Simulation summary

When hexagonal lead(IV) oxide in P63mc is calculated with r2SCAN+rVV10, the E_form is -0.88 eV atom⁻¹. Experimentally, PbO2 (tetragonal, P42/mnm) has a formation enthalpy of -277.4 kJ/mol (298 K).

We ran r2SCAN on Ta48Ge15Sb in P1 and found that its E_form is -0.30 eV atom⁻¹.

When rhombohedral Sc2VRe3 in R-3m (spin-paired calculation) is calculated with r2SCAN, the E_form is -0.35 eV atom⁻¹.

We ran r2SCAN+rVV10 on Ta13W6Tl in P4/nmm and found that its E_form is -0.02 eV atom⁻¹.

We ran HSE06 on trigonal NaY2CuO4 in P-3m1 and found that its E_form is -2.70 eV atom⁻¹.

We ran HSE06 on triclinic Al3H4C2(PO4)3 in P-1 and found that its E_form is -2.13 eV atom⁻¹.

When triclinic CrTa16Mo7O48 in P-1 is calculated with r2SCAN+U, the E_form is -2.75 eV atom⁻¹.

We ran r2SCAN on monoclinic La2Zr3N6 in C2/m and found that its E_form is -1.68 eV atom⁻¹.

We ran r2SCANh on triclinic TlSr16Bi8Sc6RhO48 in P-1 and found that its E_form is -2.47 eV atom⁻¹.

We ran r2SCAN on tetragonal Cu2As in P4/nmm and found that its E_form is 0.00 eV atom⁻¹.

When tetragonal La5Tl3 in P4/ncc is calculated with r2SCAN, the E_form is -0.47 eV atom⁻¹.

When cubic Fe3Co8Ni12B6 in Fm-3m is calculated with r2SCAN, the E_form is -0.17 eV atom⁻¹.

We ran r2SCAN on tetragonal Zr2Ge in I4/mcm and found that its E_form is -0.81 eV atom⁻¹.

We ran r2SCAN+rVV10 on orthorhombic tellurium dioxide in P212121 and found that its E_form is -1.06 eV atom⁻¹. When TeO2 (P41212) is measured, the formation enthalpy is -77.3 kcal/mol (298 K).

We ran HSE06 on monoclinic RbSc3Ta2W2O16 in P2/c and found that its E_form is -2.92 eV atom⁻¹.

When SrIn2O4 in Pnma is calculated with HSE06, the E_form is -2.01 eV atom⁻¹.

We ran HSE06 on K4BaTeBr4 in I4/m and found that its E_form is -1.88 eV atom⁻¹.

We ran r2SCAN on tetragonal Pt15RuS16 in I-4 and found that its E_form is -0.47 eV atom⁻¹.

When monoclinic LiAlSnSiN4 in Pc is calculated with r2SCAN, the E_form is -0.97 eV atom⁻¹.

When MoSn15Ge16Si31As in P1 is calculated with r2SCAN, the E_form is 0.14 eV atom⁻¹.

We ran r2SCAN on hexagonal AcRh in P63/mmc and found that its E_form is -0.75 eV atom⁻¹.

When tetragonal Ba3ScPt2Zn2O3 in P4/mmm is calculated with r2SCAN, the E_form is -1.96 eV atom⁻¹.

We ran r2SCAN on tetragonal Ta3Ni7Sb2 in P-4m2 and found that its E_form is -0.15 eV atom⁻¹.

When MgB2C2 in Pnnm is calculated with HSE06, the E_form is -0.17 eV atom⁻¹.

We ran HSE06+D3 on Mg3ZnO3(OH)F in P-3m1 and found that its E_form is -2.46 eV atom⁻¹.

We ran r2SCAN+U on monoclinic CrNbMo2O10 in P21/m and found that its E_form is -2.22 eV atom⁻¹.

When orthorhombic Na2BaCuGaSi3 in Pmn21 is calculated with r2SCANh, the E_form is -0.24 eV atom⁻¹.

When hexagonal lead nickelate in P63/mmc is calculated with r2SCAN+U, the E_form is -0.93 eV atom⁻¹.

When orthorhombic ReAlSi in Cmcm is calculated with r2SCAN, the E_form is -0.47 eV atom⁻¹.

When trigonal MgZn5O6 in P31m is calculated with HSE06, the E_form is -1.74 eV atom⁻¹.

We ran HSE06+D3 on Li2MgSiTe4 in I-4 and found that its E_form is -0.70 eV atom⁻¹.

When Hg14CdTe15 in Pm is calculated with r2SCAN+rVV10, the E_form is -0.14 eV atom⁻¹.